DFT results

## hydroxylated α-cristobalite SiO2(101) (4.9 OH/nm², single silanols), etch step (*O)Si(CH3)3 + HF(g) + NH3(g) → *OH + NH3(g) + SiF(CH3)3(g) (HF breaking the last Si-O back bond, with NH3 as the proton's relay), 1.63 nm² supercell
r²SCAN+rVV10 results
remark: this method missed its lab check on barriers; a higher saddle may lie on the way; a lower path may exist; other bonds change too; the saddle covers only a later part of the step; the saddle covers only part of the step
backward activation energy E_a,b (adsorbed products as reference): 0.88 eV

## Si dangling bond backed by two O and one Si near the SiO2/Si(110) interface, 1.4 Å into the amorphous SiO2 from interface 1, total charge 0, reaction: Si• + NH3 → Si-NH2 + H
RPBE results
remark: one path at one site in one model; the released atom ends up bonded, not free; an end point may not be fully relaxed; more than one step, with one saddle converged; the path dips below its end; not checked against measurements
energy of the transition state relative to the final state: 0.58 eV